Compound, Symmetry, Theory, Energy of mixing from Ba3La4O9 and Sr3La4O9 in the R3 structure [meV/atom]
Ba₂SrLa₄O₉, R3, HSE, -1.128